r2SCAN+U predicts that NaLi2VF6 in R3 has an energy offset ΔE to the next same-spin valence band of 0.00 eV.
HSE06 predicts that Na3LiPb3O8 in R-3m has a calculated direct gap Eg^dir of 2.15 eV, a calculated electronic band gap Eg with SOC included of 2.16 eV and a calculated min. direct gap (incl. SOC) of 2.16 eV.
r2SCAN predicts that Er3CuSnS7 in P63 has a DOS effective mass md* of the conduction band of 1.2 m_e, an electron effective density of states (Nc) at 300 K of 3.5e+19 cm^-3, an energy of the next conduction band above the lowest one of 0.36 eV, an effective mass of a hole (m*h) of 1.3 m_e, a DOS effective mass m*_DOS (holes) of 1.9 m_e and an effective valence band density of states (300 K) of 6.6e+19 cm^-3.
r2SCAN predicts that Ca5Zn in P4/mmm has an imaginary part of the interband dielectric function at 0.5 eV of 53, an imaginary part of the interband dielectric function at 0.75 eV of 26, an imaginary part of the interband dielectric function at 1 eV of 14, an imaginary part of the interband dielectric function at 1.25 eV of 13, an imaginary part of the interband dielectric function at 1.5 eV of 10 and an imaginary part of the interband dielectric function at 2 eV of 4.1.
r2SCAN gives FrAl(SO4)2 in P-3 a shortest S–O bond length of 1.45 angstrom, a shortest Al–O bond length of 1.89 angstrom and a shortest Fr–O bond length of 3.15 angstrom.
r2SCAN gives ScNiB3 in Cmcm a real relative permittivity (n² − k²) at 633 nm of 1.3 and an imaginary part of the relative permittivity at 633 nm of 21.
r2SCAN + spin-orbit coupling predicts that Rb3TlCe2Se6 in C2/m has a valence-band spin splitting of 0.00 meV, a k-linear spin-splitting coefficient of the valence band of 0.00 eV Å, a conduction-electron spin splitting of 0.00 meV and a SOC-induced spin-splitting parameter α (conduction band) of 0.00 eV Å.
r2SCAN gives Na3Ce2ThS6 in C2/m a shortest Th–S bond length of 2.81 angstrom, a shortest Ce–S bond length of 2.89 angstrom and a shortest Na–S bond length of 2.93 angstrom.
r2SCAN gives Ag2ZrAl in Fm-3m an avg. Bader charge (Ag) of -1.12 e, an avg. Bader charge (Zr) of 1.55 e and an avg. Bader charge (Al) of 0.69 e.
r2SCAN gives Na2RhP2 in P4/mbm a L* (CIELAB colour) of 61, an a* value of -1, a b* value of 0.00 and a C* value in CIELAB color space of 1.
r2SCAN predicts that Y5Al in C2/m has a d ln M/d ln V of 0.45 and a B of 44.2 GPa.
r2SCAN+U shifted to the HSE06 gap gives BiCoPaO5 in C2/c a refractive index at 14° from [001] at a wavelength of 589 nm of 2.20, a refractive index nb at 589 nm of 2.30 and a n (λ = 589 nm, E at 35° to a) of 2.37.